{"formula": "InCu7O4", "sg": "P2/m", "case": "+1.5% biaxial strain in the (100) plane", "xc": "PBE", "remark": "doubtful: the gap is so narrow that the bands may be crossed or inverted", "calculated smallest direct gap [eV]": 0.634}